Within RPA@r²SCAN, Hg3CdS4 (Pm-3m, cubic) (remark: doubtful: the cell and its end members may not have kept one structure) is found to have an energy of mixing from CdS and HgS in the Fm-3m structure of 8.527 meV/atom.